1. zinc blende AlN with Lu on 16.7% of the cation sites, stress-free, one quasi-random Al40Lu8N48 cell: HSE06 on r2SCAN+rVV10 geometries (remark: not checked against measurements) E_VBM − E_VBM(wurtzite), aligned at the anions -0.06 eV, ΔCBM vs. wurtzite, anion alignment -0.78 eV
2. CH₃O(ads) → CH₃(ads) + O(ads) on Al-terminated γ-TiAl(110): r2SCAN+rVV10//rev-vdW-DF2 (remark: not checked against measurements; the slab's lower magnetic state isn't used) reaction energy with each species adsorbed separately -1.27 eV
3. Al3Sc in Pm-3m, Au migration by the vacancy mechanism, on Al's site, paired with a vacancy of Al: RPBE on r2SCAN geometries (remark: not checked against measurements) vacancy–solute binding energy, positive for attraction -0.06 eV
4. gaseous SnCl3(NH2)⁺, doublet, cation of: amidotrichlorotin: ωB97X-D3(BJ) zero-point energy 0.751 eV, lowest harmonic wavenumber ν̃_min 53 cm⁻¹, largest harmonic wavenumber 3537 cm⁻¹
5. amorphous mixed oxide of indium, gallium and zinc in the atomic proportions 2:1:3, In atom (with a share of the trapped electrons; neighbours O at 2.13, 2.14 and 2.25 Å; nearest metal In at 2.82 Å; 4.56 Å from the defect) at interstitial H (charge -1; as a hydroxyl; nearest metals Zn at 2.4 Å, Ga at 2.5 Å, In at 2.7 Å, In at 2.7 Å and In at 2.7 Å): r2SCAN ΔSCF (remark: not checked against measurements; a learned potential made the glass; metals trap two of the electrons, and in HSE06 such forms are almost never as stable as charge +1; includes a lasting rearrangement of the glass; without the cell's charged background, about 0.2 eV higher per unit of positive charge) ΔEB(In 3d) with respect to the pristine-film In average 0.17 eV
6. NH₂ adsorbed on Mo(110) in the presence of 1.1 preadsorbed ethylbenzene molecules per nm², 1.75 nm² cell, PhEt: ethylbenzene: rev-vdW-DF2 (remark: this method missed its lab check on clean surfaces) formation energy ΔEf with respect to gaseous NH₃ and H₂ -1.20 eV
7. ZnGaInO₄ in P2/m, Mg_{Zn}–Oᵢ, ordered cation sublattice, most stable configuration taken separately for each charge state: r2SCAN (remark: the pair may not be bound; not checked against measurements) minimum principal component of the elastic dipole tensor for q = 0 (positive = expansive) 5.9 eV, second-largest principal component of the elastic dipole tensor for charge state 0 (positive if the defect expands the lattice) 9.7 eV, largest eigenvalue of the defect force-dipole tensor at charge 0 (positive when the defect expands the lattice) 12.9 eV
8. amorphous mixed oxide of indium, gallium and zinc in the atomic proportions 2:2:1, O atom (bonded to 1 In, 1 Ga and 1 Zn at 1.84 to 2.17 Å), pristine, quenched model 1: HSE06 on r2SCAN geometries (remark: such values missed their lab check; a learned potential made the glass) C_Q (e²qQ/h) of ¹⁷O 4.39 MHz
9. gas-phase reaction Si2H6 + HF → SiH3F + SiH4: PBE0-D3(BJ) absolute value of the TS imaginary frequency 1158 cm⁻¹, d(F-H) of the breaking bond in the transition state 1.199 Å, interatomic distance of the breaking silicon-silicon bond in the transition structure 2.569 Å, length of the incipient Si-H bond at the first-order saddle point 1.816 Å, length of the incipient Si-F bond at the first-order saddle point 1.961 Å
10. a-TiO₂ slab with 4.1 surface OH per nm², reaction Ru(tmm)(CO)3 → Ru(tmm)(CO)2* + CO (Ru(tmm)(CO)3 = tricarbonyl(trimethylenemethane)ruthenium) at a full inhibitor layer of butanethiol (bound by BuSH + OH* → C4H9S* + H2O; 2.7 per nm²), less one molecule per cell,, slab cell with a surface area of 1.46 nm²: rev-vdW-DF2//r2SCAN+rVV10 (remark: not checked against measurements; one patch of a glass that a learned potential made) reaction energy to the adsorbed products, relative to the separated reactants 0.93 eV, overall reaction energy, separated reactants to separated products 1.05 eV
11. a-SiO₂ slab with 4.1 surface OH per nm², reaction O-[C3H9Si]* + Ru(acac)2(CO)2 → O-Ru(acac)(CO)2* + [C3H9Si]acac (Ru(acac)2(CO)2 = bis(acetylacetonato)dicarbonylruthenium) at a full inhibitor layer of (dimethylamino)trimethylsilane (bound by SiMe3(NMe2) + H* → SiC3H9* + C2H7N; 2.8 per nm²), supercell area 1.45 nm², p_gas = 10 Pa: transition-state theory on rev-vdW-DF2//r2SCAN+rVV10 (remark: not checked against measurements; from a constrained structure, not a true saddle; one patch of a glass that a learned potential made; the slab has a lower form; with estimated vibrations) log10 of the surface reaction rate constant relative to the adsorbed state, k in s⁻¹, T = 250 °C -27.8
12. splitting of chemisorbed SiBrCl into adsorbed SiCl and a bromine adatom on Si-terminated MoSi₂(112) with the tetragonal structure: harmonic transition-state theory on rev-vdW-DF2 (remark: this method missed its lab check on barriers) 200 °C forward rate constant, log10(k/s⁻¹) 10.7, 300 °C forward rate constant, log10(k/s⁻¹) 11.0, 400 °C forward rate constant, log10(k/s⁻¹) 11.2
13. Si–Br bond scission by HF₂⁻(aq) in the SiH₂(SiH₃)–Br cluster representing a halogen-etched Si surface, 3 extra explicit H2O, [etchant] = 1 M, associative pathway: r2SCAN-D4/SMD//B3LYP-D4 (remark: this method missed its lab check; the change with temperature is unreliable; rough, as its top isn't a saddle) log₁₀(k_TST/s⁻¹) per bond (80 °C, [etchant] = 1 M) 7.1
14. change from [MoO₂F₂(H₂O)₂] (distorted octahedron, spin multiplicity 1) to [MoO₂F₂(H₂O)] (trigonal bipyramid, spin multiplicity 1) in aqueous medium, water in the balanced reaction taken as liquid: LC-ωPBE-D3(BJ)/SMD//B3LYP-D4 with no outer waters (remark: not checked against measurements) ΔG⦵ at 25 °C 11.3 kJ/mol
15. Ni_Co defect 1.9 Å beneath the Co/Si-terminated (110) surface of CoSi₂: rev-vdW-DF2 Ni z-coordinate relative to the top atoms of the clean slab (positive towards vacuum) -1.96 Å, Ni displacement from the ideal lattice site 0.03 Å, Ni–Si NN distance 2.30 Å, Bader charge on Ni -1.04 e, largest shift in a host atom's position 0.14 Å
16. gaseous CClI, name: chloroiodomethylene: ωB97M-V without VV10//ωB97X-D3(BJ) (remark: not checked against measurements) rotationally averaged electronic polarisability in the static limit 9.70 Å³